{"formula": "MnPt2", "sg": "Immm", "xc": "MACE-MPA-0 (machine-learned potential)", "remark": "not the ground state", "volume [Å³ per atom]": 15.1}
{"formula": "Ir2LaSrP2", "sg": "P-3m1", "xc": "HSE06", "volume [Å³ per atom]": 21.1}